With LDA, we obtain for SrLa in P4/mmm (remark: doubtful: the cell and its end members may not have kept one structure) a ΔH_mix from the Fm3̄m end members Sr and La of 190.2 meV atom⁻¹.